Computed values

Pb3Cu2I8 (space group C2/m) by r2SCAN+rVV10 -> nearest neighbours (Cu–I) 2.54 Å, nearest neighbours (Pb–I) 3.22 Å
NiPt6Sn (space group P4/mmm, No. 123) by DFT-r2SCAN -> nearest neighbours (Ni–Pt) 2.73 Å, nearest neighbours (Pt–Pt) 2.73 Å, nearest neighbours (Pt–Sn) 2.80 Å
Sr2Pd2Zn (space group C2/c, No. 15) by DFT-r2SCAN -> nearest neighbours (Pd–Zn) 2.61 Å, nearest neighbours (Sr–Pd) 3.14 Å
YRhZn (space group Pnma, No. 62) by DFT-r2SCAN -> nearest neighbours (Rh–Zn) 2.60 Å, nearest neighbours (Y–Rh) 2.90 Å
C14H12F2N4S2 (space group P-1) by r2SCAN+rVV10 -> nearest neighbours (C–H) 1.08 Å, nearest neighbours (C–N) 1.32 Å, nearest neighbours (C–F) 1.34 Å, nearest neighbours (C–C) 1.38 Å, nearest neighbours (C–S) 1.74 Å
Ba3Zn2Sn4 (space group C2/m, No. 12) by DFT-r2SCAN -> nearest neighbours (Zn–Sn) 2.64 Å, nearest neighbours (Ba–Sn) 3.60 Å, nearest neighbours (Ba–Zn) 3.62 Å
NiRhIrPt (space group P4mm, No. 99) by DFT-r2SCAN -> nearest neighbours (Ni–Ir) 2.57 Å, nearest neighbours (Ni–Pt) 2.62 Å, nearest neighbours (Rh–Ir) 2.66 Å
Rb2PbPdF6 (space group Fm-3m, No. 225) by DFT-r2SCAN -> nearest neighbours (Pd–F) 2.17 Å, nearest neighbours (Pb–F) 2.38 Å, nearest neighbours (Rb–F) 3.22 Å
IrInSn (space group F-43m, No. 216) by DFT-r2SCAN -> nearest neighbours (Ir–In) 2.75 Å, nearest neighbours (Ir–Sn) 2.75 Å
LaPt3Sn (space group P4mm, No. 99) by DFT-r2SCAN -> nearest neighbours (Pt–Sn) 2.58 Å, nearest neighbours (La–Pt) 2.98 Å
CaNiCu11 (space group C2/m, No. 12) by DFT-r2SCAN -> nearest neighbours (Cu–Cu) 2.39 Å, nearest neighbours (Ni–Cu) 2.39 Å, nearest neighbours (Ca–Cu) 2.97 Å
Ga4Sn (space group C2/m, No. 12) by DFT-r2SCAN -> nearest neighbours (Ga–Ga) 2.54 Å, nearest neighbours (Ga–Sn) 3.10 Å
HgGe2I4 (space group R-3m, No. 166) by r2SCAN+rVV10 -> nearest neighbours (Ge–I) 2.99 Å, nearest neighbours (Hg–I) 3.84 Å
Zr4O (space group R-3, No. 148) by DFT-r2SCAN -> nearest neighbours (Zr–O) 2.27 Å
Tl3UBr2Cl6 (space group C2/m, No. 12) by r2SCAN+rVV10 -> nearest neighbours (U–Cl) 2.52 Å, nearest neighbours (Tl–Br) 3.17 Å
Pt2TiSn (space group Cmcm, No. 63) by DFT-r2SCAN -> nearest neighbours (Pt–Ti) 2.73 Å, nearest neighbours (Pt–Sn) 2.76 Å
CaPdGa6 (space group P4/mmm) by DFT-r2SCAN -> nearest neighbours (Ga–Ga) 2.42 Å, nearest neighbours (Pd–Ga) 2.56 Å, nearest neighbours (Ca–Ga) 3.28 Å
SrPd2In4 (space group Pnma) by DFT-r2SCAN -> nearest neighbours (Pd–In) 2.75 Å, nearest neighbours (Sr–In) 3.30 Å
PtV2Se7 (space group C2/m) by r2SCAN+rVV10 -> nearest neighbours (V–Se) 2.39 Å, nearest neighbours (Pt–Se) 2.48 Å, nearest neighbours (Se–Se) 2.52 Å
Ca2CoZnC (space group P4/mmm, No. 123) by DFT-r2SCAN -> nearest neighbours (Co–C) 1.81 Å, nearest neighbours (Ca–C) 2.55 Å, nearest neighbours (Ca–Zn) 3.13 Å
SrMgAl2Ge2 (space group P-3m1) by DFT-r2SCAN -> nearest neighbours (Al–Ge) 2.64 Å, nearest neighbours (Mg–Al) 2.87 Å, nearest neighbours (Sr–Ge) 3.32 Å
C9H5BrO2 (space group P2_1, No. 4) by r2SCAN+rVV10 -> nearest neighbours (C–H) 1.08 Å, nearest neighbours (C–O) 1.24 Å, nearest neighbours (C–C) 1.35 Å, nearest neighbours (C–Br) 1.90 Å
In2NpO6 (space group P4_2/mnm, No. 136) by DFT-r2SCAN -> nearest neighbours (Np–O) 2.07 Å, nearest neighbours (In–O) 2.14 Å
PbAt4O12 (space group P-1, No. 2) by DFT-r2SCAN -> nearest neighbours (At–O) 1.91 Å, nearest neighbours (Pb–O) 2.15 Å